Simulation summary

Q: What does HSE06 give for MnRb2Cl4 (I4/mmm)?
A: The a-axis length is 5.084 Å, the c is 16.28 Å, the theoretical density is 2.902 g/cc and the mean NN distance is 2.753 Å.
In experiments on MnRb2Cl4 (I4/mmm), a = 5.049 Å (K2NiF4 type, X-ray powder diffraction) and the density is 2.96 g/cm³ (K2NiF4 type, pycnometry).

Q: What does r2SCAN give for PtPdMg2Ca (Cmcm)?
A: The a-axis length is 5.895 Å, the cell length b is 11.86 Å, the c is 5.895 Å, the theoretical density is 6.289 g/cc and the mean NN distance is 2.752 Å.

Q: What does r2SCAN+rVV10 give for AlB2N3 (Cm) (uniaxial strain ε = -3% along [100])?
A: The a-axis length is 5.556 Å, the cell length b is 2.634 Å, the c is 7.031 Å, the theoretical density is 3.000 g/cc, the mean NN distance is 1.534 Å and the shortest Al nearest-neighbour distance is 1.823 Å.

Q: What does r2SCAN give for NbTe (P-6m2)?
A: The a-axis length is 3.686 Å, the c is 3.684 Å, the theoretical density is 8.447 g/cc, the mean NN distance is 2.815 Å and the average bond length from Nb to its 6 closest atoms is 2.815 Å.

Task: estimate the r2SCAN result for InCu2 (C2/c) (+1.2% (010) biaxial strain).
Answer: a-axis length 8.201 Å, cell length b 4.759 Å, c 5.517 Å, theoretical density 8.957 g/cc, mean NN distance 2.651 Å and shortest In nearest-neighbour distance 2.670 Å

Task: estimate the r2SCAN result for ZnPtBa2Sb2 (Amm2).
Answer: a-axis length 9.909 Å, cell length b 4.654 Å, c 8.010 Å, theoretical density 7.001 g/cc, mean NN distance 2.940 Å and average bond length from Zn to its 3 closest atoms 2.679 Å

Q: What does HSE06+D3 give for LaHBrI (R3m) (under 0.5 GPa pressure)?
A: The a-axis length is 4.138 Å, the c is 22.19 Å, the theoretical density is 5.250 g/cc, the mean NN distance is 2.762 Å, the shortest La nearest-neighbour distance is 2.389 Å and the first-shell La bond distance (max.) is 2.389 Å.

Q: What does r2SCAN give for Ru3NbTa (Cmcm)?
A: The a-axis length is 4.485 Å, the cell length b is 15.53 Å, the c is 4.486 Å, the theoretical density is 12.27 g/cc and the mean NN distance is 2.617 Å.

Task: estimate the r2SCAN result for ZnCd2Te3 (Imm2).
Answer: a-axis length 4.516 Å, cell length b 13.59 Å, c 6.430 Å, theoretical density 5.666 g/cc and mean NN distance 2.714 Å

Task: estimate the r2SCAN+D3(BJ) result for PtSnS2Se2 (P-3m1) (-1% (0001) biaxial strain).
Answer: a-axis length 3.650 Å, c 11.62 Å, theoretical density 6.639 g/cc, mean NN distance 2.533 Å, shortest Pt nearest-neighbour distance 2.497 Å and first-shell Pt bond distance (max.) 2.497 Å

Task: estimate the HSE06 result for RbCaSbCl6 (P312).
Answer: a-axis length 7.093 Å, c 7.205 Å, theoretical density 2.433 g/cc and mean NN distance 2.752 Å

Task: estimate the r2SCAN result for ordered RbCuS0.5Se0.5 (Amm2).
Answer: a-axis length 5.004 Å, cell length b 5.105 Å, c 14.81 Å, theoretical density 3.592 g/cc and mean NN distance 2.587 Å

Task: estimate the HSE06 result for Zn6S3Se2Te (P3m1).
Answer: a-axis length 3.984 Å, c 19.61 Å, theoretical density 4.769 g/cc, mean NN distance 2.405 Å, shortest Zn nearest-neighbour distance 2.354 Å and first-shell Zn bond distance (max.) 2.657 Å

Task: estimate the r2SCAN result for CdMg2S2Se (Cmc21).
Answer: a-axis length 12.42 Å, cell length b 7.137 Å, c 6.667 Å, theoretical density 3.417 g/cc and mean NN distance 2.487 Å

Q: What does r2SCAN+D3(BJ) give for Pt3S2Se4 (P-3m1)?
A: The a-axis length is 3.664 Å, the c is 15.66 Å, the theoretical density is 8.799 g/cc and the mean NN distance is 2.471 Å.

Task: estimate the HSE06 result for InPt2Ti2Sb (I-42d).
Answer: a-axis length 6.163 Å, c 12.37 Å, theoretical density 10.21 g/cc, mean NN distance 2.660 Å and average bond length from Sb to its 4 closest atoms 2.647 Å

Q: What does r2SCAN give for Cu4PtNb (F-43m)?
A: The a-axis length is 6.756 Å, the theoretical density is 11.68 g/cc, the mean NN distance is 2.524 Å, the shortest Pt nearest-neighbour distance is 2.800 Å and the first-shell Pt bond distance (max.) is 2.925 Å.

Q: What does PBEsol give for Rh2TaHf3 (P4/mmm)?
A: The a-axis length is 3.261 Å, the c is 9.959 Å, the theoretical density is 14.46 g/cc and the mean NN distance is 2.818 Å.

Task: estimate the PBEsol result for LiCsSe (P-6m2).
Answer: a-axis length 4.418 Å, c 5.295 Å, theoretical density 4.059 g/cc and mean NN distance 2.926 Å

Q: What does r2SCAN give for ScS2 (C2/m)?
A: The a-axis length is 8.569 Å, the cell length b is 3.969 Å, the c is 6.970 Å, the theoretical density is 3.069 g/cc, the mean NN distance is 2.396 Å and the average bond length from Sc to its 7 closest atoms is 2.659 Å.

Task: estimate the r2SCAN result for RhW2Ta3 (P4/mmm).
Answer: a-axis length 3.221 Å, c 9.573 Å, theoretical density 16.95 g/cc, mean NN distance 2.767 Å and average bond length from Rh to its 14 closest atoms 2.962 Å

Q: What does r2SCAN give for InGa3AsBi3 (Amm2) (-0.5% (001) biaxial strain)?
A: The a-axis length is 4.428 Å, the cell length b is 8.840 Å, the c is 12.64 Å, the theoretical density is 6.883 g/cc, the mean NN distance is 2.627 Å and the shortest Ga nearest-neighbour distance is 2.504 Å.

Task: estimate the r2SCAN result for AgCuHgSnTe4 (I-4) (at 2 GPa).
Answer: a-axis length 6.322 Å, c 12.32 Å, theoretical density 6.749 g/cc, mean NN distance 2.626 Å, shortest Ag nearest-neighbour distance 2.740 Å and first-shell Ag bond distance (max.) 2.740 Å

Q: What does r2SCAN give for ordered Hg0.75Zn0.25Te (Pm)?
A: The a-axis length is 7.500 Å, the cell length b is 4.546 Å, the c is 7.902 Å, the theoretical density is 7.258 g/cc, the mean NN distance is 2.750 Å and the conventional-cell β is 90.02 degrees.